Simulation summary

r2SCAN+rVV10 gives C2H9N11O8 (C2/c) (at 2 GPa) (remark: doubtful) an average electron effective mass of 5.20 m_e.
rev-vdW-DF2 gives Re$_2$TiS$_4$Se$_2$ (P3m1) (at 1 GPa) a DOS near E$_F$ (about ±0.2 eV) of 0.658 states/eV per atom.